Calculated properties

r2SCAN on r2SCAN+rVV10 geometries predicts that a free-standing (-111) film of 6 cation layers cut from monoclinic (P21/c) HfO2 (bare, doped with 2 Sm for Hf and 1 O vacancy per 44 Å² cell, dopants in the outermost cation layer) (remark: not checked against measurements) has a solution energy (taking up bixbyite Sm2O3 and giving off monoclinic HfO2) of -0.464 eV per Sm and a ΔE_vac(doped) − ΔE_vac(undoped) with ΔE_vac taken as dopant-side face minus far face of -1.30 eV.